DFT results

[SevenNet-l3i5 (machine-learned potential)] rhombohedral Cu2Ga2O5 (R3m): volume per atom = 11 Å3/atom
[r²SCAN+SOC] tetragonal Nb4Ru (I4/m): N(E) within ~0.2 eV of E_F = 0.636 states/eV per atom
[PBEsol] trigonal Mg2Zn2SSe3 (P3m1) (remark: without LO-TO splitting): ω_max(Γ) = 367 cm⁻¹
[HSE06] Sc5C3N (P63mc), +1.5% shear strain between [0001] and [1-100]: calculated bandgap energy = 0.7 eV
[HSE12s] tetragonal Hf2N (I41/amd): N(E) within ~0.2 eV of E_F = 0.344 states/eV per atom
[optB88-vdW] monoclinic CsKWO2F4 (Cm) (remark: doubtful): CBM effective mass = 7.32 m0
[BEEF-vdW] monoclinic Sr2SnGaSi (Pm): calculated bandgap energy = 0.0 eV
[SevenNet-l3i5 (machine-learned potential)] hexagonal KBC (P63/mmc): volume per atom = 12 Å3/atom
[RPA@r²SCAN] YRuGa (P-6m2): E_f = -0.5 eV per atom
[HSE06] orthorhombic Sc6AlN7 (Immm), -0.8% biaxial strain in the (001) plane: calculated bandgap energy = 1.1 eV
[rMS-RPBEl] tetragonal LaCoNiAs2 (I-4m2), -3% uniaxial strain along [001] (remark: doubtful: it relaxed to a cell whose proportions differ from the given one's by over 8%): net magnetic moment μ = 0.3 μB/atom
[r2SCAN] trigonal Al2C (P-3m1), on the lattice of Al2B: N(E) within ~0.2 eV of E_F = 0.369 states/eV per atom